Simulation summary

Calculations on Sn4S5Se3 in Cm with LDA (remark: doubtful: it includes the strain energy of another functional's geometry) yield an E_f of -0.44 eV/atom.
Calculations on K2LaScTe4 in C2/m, No. 12 with vdW-DF-cx (remark: doubtful: it includes the strain energy of another functional's geometry) yield an E_f of -1.38 eV/atom.
Calculations on TiSnS4 in P-3m1 (+1.6% biaxial strain in the (0001) plane) with PBE+D3(BJ) yield a lowest Γ-point phonon frequency excluding acoustic modes (imaginary reported as negative) of 32.03 1/cm.
Calculations on TaAsBr in P-6m2 with LDA yield a V/N of 20.0 Å3/atom.
Calculations on HfTi3O8 in Cmmm, No. 65 (+1% uniaxial strain along [100]) with PBE (remark: doubtful) yield an average electron effective mass of 0.91 m0.
Calculations on FeCo5 in Cm, No. 8 (+3.6% shear strain between [001] and [010]) with EAM (force field) yield a ΔE vs. the undeformed cell of 2.128 meV per atom and a τ of 1.744 GPa.
With PBE+D3, we obtain for Cd6Te5Se in P31m, No. 157 (+1.6% biaxial strain in the (0001) plane) an average electron effective mass of 0.05 m0.
With PBEsol, we obtain for lead zirconium oxide (PbZrO3) in Amm2, No. 38 (+1.6% biaxial strain in the (010) plane) a hole effective mass (harmonic mean over directions) of 0.616 m0, a ΔE vs. the undeformed cell of 4.476 meV per atom and a direction-averaged in-plane stress σip (positive for tension) of 3.295 GPa.
With r2SCAN, we obtain for Ni3Cu3Si2 in Pmm2 an E_f of -0.24 eV/atom.
Calculations on potassium tellurate(IV) (K2TeO3) in P-3, No. 147 (-4.5% biaxial strain in the (0001) plane, other dimensions held) with PBEsol yield a ΔE vs. the undeformed cell of 23.33 meV per atom and a direction-averaged in-plane stress σip (positive for tension) of -4.373 GPa.
Calculations on InGaNSb in P3m1, No. 156 (+3% biaxial strain in the (0001) plane, other dimensions held) with PBEsol (remark: doubtful) yield a mean magnitude of the group velocity on the Fermi surface of 3.859 10⁵ m/s.
Calculations on rubidium iodide (RbI) in Pm-3m, No. 221 (on the lattice of KI) with PBEsol yield an average nearest-neighbor distance of 3.661 Å and an average nearest-neighbor distance at the 8-coordinate Rb site of 3.661 Å.